- ScInCrF6 (C2): r2SCAN+U and HSE06 second-order elastic constant C44 10.4 GPa, second-order elastic constant C55 8.9 GPa, second-order elastic constant C66 10.0 GPa, second-order elastic constant C15 3.0 GPa, second-order elastic constant C25 -4.9 GPa, second-order elastic constant C35 -0.5 GPa
- weberite-type Dy3TaO7 (C2221): DFT-r2SCAN second-order elastic constant C11 192 GPa, second-order elastic constant C12 83.1 GPa, second-order elastic constant C13 113 GPa, second-order elastic constant C22 305 GPa, second-order elastic constant C23 117 GPa, second-order elastic constant C33 328 GPa
- orthorhombic lanthanum dititanate (Cmc21): DFT-r2SCAN second-order elastic constant C11 324 GPa, second-order elastic constant C12 95.9 GPa, second-order elastic constant C13 155 GPa, second-order elastic constant C22 218 GPa, second-order elastic constant C23 60.8 GPa, second-order elastic constant C33 192 GPa
- Ba3CaMo2O9 (C2): r2SCAN+U and HSE06 second-order elastic constant C46 7.4 GPa